{"formula": "ordered In₀.₄Al₀.₆As₀.₆P₀.₄", "sg": "Imm2", "xc": "DFT-PBEsol", "cell volume per atom [Å3/atom]": 24}